| Formula | Symmetry | Case | Method | Remark | Result |
|---|---|---|---|---|---|
| monoclinic MoCrC2Se2 | P2/m, monoclinic | - | LDA | - | density of states within about 0.2 eV of the Fermi level 0.490 states/eV per atom |
| Zr2AlN MAX phase | - | - | PBEsol | - | density of states within about 0.2 eV of the Fermi level 0.385 states/eV per atom |
| Nb2CAl MAX phase | P63/mmc, hexagonal | - | WC | - | density of states within about 0.2 eV of the Fermi level 0.403 states/eV per atom |
| tetragonal diplatinum silicide (Pt2Si) | I4/mmm, tetragonal | biaxially strained by +1% in the (001) plane, cell otherwise fixed | PBEsol | - | density of states within about 0.2 eV of the Fermi level 0.266 states/eV per atom; mean Fermi velocity 9.953 10⁵ m/s; energy relative to the unstrained cell 4.989 meV/atom; mean in-plane stress, positive in tension 5.130 GPa |
| rhombohedral HfNbCN | R3m, rhombohedral | [1-100] axis strained by +3%, remaining dimensions unchanged | PBE | - | density of states within about 0.2 eV of the Fermi level 0.354 states/eV per atom; mean Fermi velocity 6.319 10⁵ m/s; energy relative to the unstrained cell 15.78 meV/atom; uniaxial stress, positive in tension 13.89 GPa |
| cubic AuIn | Pm-3m, cubic | - | PBE | - | density of states within about 0.2 eV of the Fermi level 0.434 states/eV per atom; mean Fermi velocity 10.76 10⁵ m/s; elastic constant C11 63.85 GPa; elastic constant C12 63.10 GPa; elastic constant C44 -10.45 GPa |
| orthorhombic SrCaTa2O6 | Imm2, orthorhombic | - | PBEsol | - | density of states within about 0.2 eV of the Fermi level 0.274 states/eV per atom |
| HfNbO4 | P-4m2 | +2% biaxial strain in the (001) plane | PBE | doubtful: the average over energy may be far from the value at the Fermi level itself, and can even change the other way | density of states within about 0.2 eV of the Fermi level 0.659 states/eV per atom |
| orthorhombic Cr4CN3 | Pmmm, orthorhombic | - | PBE | - | density of states within about 0.2 eV of the Fermi level 0.796 states/eV per atom; spin polarisation near the Fermi level 40.53 %; largest spin moment on one atom 2.295 μB |
| hexagonal ordered Ru2Ge0.5Sn0.5 | P-6m2, hexagonal | - | PBE | - | density of states within about 0.2 eV of the Fermi level 1.377 states/eV per atom; spin polarisation near the Fermi level -32.75 %; largest spin moment on one atom 0.597 μB |
| cubic Sr2TiFeO6 | Fm-3m, cubic | using the Sr2HfFeO6 cell parameters | LAK | - | density of states within about 0.2 eV of the Fermi level 0.156 states/eV per atom; spin polarisation near the Fermi level 85.05 %; largest spin moment on one atom 3.638 μB |
| NbN | Fm-3m | - | MS2 | - | density of states within about 0.2 eV of the Fermi level 0.432 states/eV per atom; mean Fermi velocity 8.922 10⁵ m/s |
| rhombohedral BiRuTi2O6 | R3, rhombohedral | - | LAK | - | density of states within about 0.2 eV of the Fermi level 0.312 states/eV per atom |
| trigonal Hf2VCN2 | P3m1, trigonal | - | PBEsol | - | density of states within about 0.2 eV of the Fermi level 0.390 states/eV per atom |
| rhombohedral ordered GaAs0.2Sb0.8 | R3m, rhombohedral | (10-10)-plane biaxial strain: +1% | PBE | - | density of states within about 0.2 eV of the Fermi level 0.023 states/eV per atom |
| ordered Hf0.5Ti0.5Se2 | - | freestanding sheet | PW91 | doubtful | density of states within about 0.2 eV of the Fermi level 0.140 states/eV per atom |